Calculations on Y4AlGa3O12 (space group P-1) with SCAN (remark: doubtful: it includes the strain energy of another functional's geometry) yield an energy of mixing ΔE_mix (reference states: YGaO3 and YAlO3, both in space group Pnma) of 4.786 meV/atom.

With SCAN0, we obtain for Y2AlGaO6 (space group P21/c) (remark: doubtful: it includes the strain energy of another functional's geometry) an energy of mixing ΔE_mix (reference states: YGaO3 and YAlO3, both in space group Pnma) of 3.836 meV/atom.